Calculated properties

r2SCAN+rVV10 predicts that the etch step *ZnBr + HBr(g) → *ZnBr-Br + H (on 1 O) (HBr splitting its H-Br bond; once the site has reacted with 1 HBr) on bare amorphous InGaZnO4 (at a site with one Zn that starts bonded to O at 1.95, O at 2.03, O at 2.04 and Br at 2.41 Å, 1.16 nm² cell) (remark: one patch of a glass that a learned potential made; charges from the smooth valence density) has a Bader charge of the reacting Zn atom at the transition state of 1.23 e, a Bader charge of the reacting O atom at the transition state of -1.24 e, a Bader charge of the reacting Br atom at the transition state of -0.45 e and a Bader charge of the reacting H atom at the transition state of 0.37 e. r2SCAN+rVV10 gives the ligand transfer O* + COF2 → O-COF* + F*, which hands F to a top Zn atom (originally bonded to 3 O) on bare wurtzite ZnO(10-10) (1.34 nm² cell) a Bader charge of the reacting Zn atom at the transition state of 1.35 e, a Bader charge of the reacting O atom at the transition state of -1.24 e, a Bader charge of the reacting C atom at the transition state of 2.32 e and a Bader charge of the reacting F atom at the transition state of -0.63 e.